DFT results

harmonic transition-state theory on optB88-vdW//rev-vdW-DF2 gives the reaction Mo((CH3)3CN)2Cl2* + Zn(C2H5)* → Mo((CH3)3CN)2Cl* + Zn(C2H5)Cl* on Mo(110) (remark: the same calculation in rev-vdW-DF2 missed its lab check on barriers; the barrier may be far too high, as the path may not begin at the reactant's lowest pose; only an estimate, as no saddle converged; a reactant or product has no intact minimum) a log10 of the forward rate coefficient in s⁻¹ per surface site at 200 °C, for unit coverages of the reactants of 3.6, a log10 of the forward rate coefficient in s⁻¹ per surface site at 300 °C, for unit coverages of the reactants of 5.0 and a log10 of the forward rate coefficient in s⁻¹ per surface site at 400 °C, for unit coverages of the reactants of 6.0.
harmonic transition-state theory on rev-vdW-DF2 predicts that CCCCC(a) → CCC(a) + C2(a) at the Al-terminated Al3Ti(110) surface (remark: this method missed its lab check on barriers) has a base-10 logarithm of the forward reaction rate constant in s⁻¹ at 200 °C of 2.3, a base-10 logarithm of the forward reaction rate constant in s⁻¹ at 300 °C of 4.3, a base-10 logarithm of the forward reaction rate constant in s⁻¹ at 400 °C of 5.7 and a 300 °C reverse rate constant per site at unit coverages, log10(k/s⁻¹) of -1.6.
harmonic transition-state theory on RPBE//rev-vdW-DF2 gives the reaction Rh(acac)3* + O* → Rh(acac)2* + CH3C(O)2CHC(CH3)O* on Rh(111) precovered with 5.1 O per nm² (1.57 nm² cell, acac: acetylacetonate) (remark: the barrier may be too low, as DFT didn't follow the whole path; DFT didn't follow the whole path; may be too fast, as any rise to the separated fragments isn't counted) a log10 of the forward rate coefficient in s⁻¹ per surface site at 200 °C, for unit coverages of the reactants of -2.9, a log10 of the forward rate coefficient in s⁻¹ per surface site at 300 °C, for unit coverages of the reactants of 0.1 and a log10 of the forward rate coefficient in s⁻¹ per surface site at 400 °C, for unit coverages of the reactants of 2.1.
harmonic transition-state theory on r2SCAN+rVV10//rev-vdW-DF2 gives the reaction Si3H8* + F* → SiH3SiH2SiH2* + HF* on Si-terminated C54-TiSi2(111) (remark: the same calculation in rev-vdW-DF2 missed its lab check on barriers) a log10 of the forward rate coefficient in s⁻¹ per surface site at 200 °C, for unit coverages of the reactants of -4.4, a log10 of the forward rate coefficient in s⁻¹ per surface site at 300 °C, for unit coverages of the reactants of -1.4, a log10 of the forward rate coefficient in s⁻¹ per surface site at 400 °C, for unit coverages of the reactants of 0.7 and a 300 °C reverse rate constant per site at unit coverages, log10(k/s⁻¹) of 4.9.